Simulation summary

Formula	Space group	Case	measured	Method	Theoretical band gap [eV]
orthorhombic zinc silicon nitride	-	-	-	PBE+D3	3.4
lanthanum lutetium oxide (LaLuO$_3$)	P3m1	under uniaxial strain of +1.6% in the [0001] direction, other dimensions fixed	unstrained LaLuO3 (perovskite, Pnma): optical gap = 5.6 eV	HSE06@PBE	5.9